formula	case	theory	remark	result
NiSi(111)/SiSe₂(100) Schottky contact	-	r²SCAN+rVV10 with HSE06 band edges	this method failed a lab check: a barrier's change between two metals on one substrate	electron Schottky barrier 0.58 eV; hole Schottky barrier 2.07 eV
Pt substituting for Co at the type-A CoSi₂(111)/Si(111) interface	2D concentration of 1.95×10¹⁴ atoms per cm²	DFT-r2SCAN	another sort of site lies lower; an idealized interface; this method failed its lab check	ΔφBn, doped minus clean interface -0.01 eV
Y(0001) on Ta2O5(111) (B-type pentoxide structure)	-	r²SCAN+rVV10 with HSE06 band edges	-	electron Schottky barrier 0.39 eV
interface of β-Ga₂O₃ with β-AlIn₀.₅Ga₀.₅O₃ (substrate: β-Ga₂O₃(2̄01))	-	a dielectric-dependent hybrid + spin-orbit coupling	this method failed a lab check: barrier for holes	band offset VBM(first layer) − VBM(second layer) -0.217 eV